Simulation summary

- reaction Rh(EtCp)(chd)* → Rh(cyclo[C(CHCH3)CHCHCHCH])(chd)* + H* on Rh(211), chd: 1,3-cyclohexadiene: optB88-vdW//rev-vdW-DF2 (remark: the same calculation in rev-vdW-DF2 missed its lab check) forward barrier Ea,fwd, referenced to the adsorbed reactant 0.81 eV, saddle-point energy with respect to the gaseous reactant -2.75 eV
- the reaction MoBr2* → MoBr* + Br* on Mo(321): r²SCAN+rVV10//rev-vdW-DF2 (remark: the same calculation in rev-vdW-DF2 missed its lab check) forward barrier Ea,fwd, referenced to the adsorbed reactant 0.04 eV
- elementary step AlH₃Cl* + * → AlH₃* + Cl* on Ru(0001): r²SCAN+rVV10//rev-vdW-DF2 (remark: the same calculation in rev-vdW-DF2 missed its lab check; DFT didn't follow the whole path) forward barrier Ea,fwd, referenced to the adsorbed reactant 0.86 eV
- elementary step *AlH(N(CH₃)₂) → *AlH + *N(CH₃)₂ on the Al termination of Al₃Ta(110): rev-vdW-DF2 (remark: this method missed its lab check) forward barrier Ea,fwd, referenced to the adsorbed reactant 0.98 eV